Calculated properties

| Crystal | Symmetry | Method | Formation energy [eV/atom] |
|---|---|---|---|
| tetragonal KMoOCl4 | No. 75 | r²SCAN+U+rVV10 | -1.57 |